SeS2 [C2, monoclinic], ordering with P1 symmetry, 33% of pairs unlike; r2SCAN+rVV10+SOC (remark: doubtful: it includes the strain energy of another functional's geometry); energy relative to the C2 order with 67% unlike pairs: -10.46 meV/atom
GeSiS2Se2 [C2], C2 order with 50% unlike pairs; PBE+D3 (remark: doubtful: it includes the strain energy of another functional's geometry); energy relative to the C2 order with 67% unlike pairs: 2.503 meV/atom
CdAl2Se2Te2 [P1, triclinic]; PW91 (remark: doubtful: it includes the strain energy of another functional's geometry); energy relative to the C2 order with 67% unlike pairs: 38.77 meV/atom
SnGe2O6 [C2], P1 order with 33% unlike pairs; r2SCAN; energy relative to the C2 order with 67% unlike pairs: 8.816 meV/atom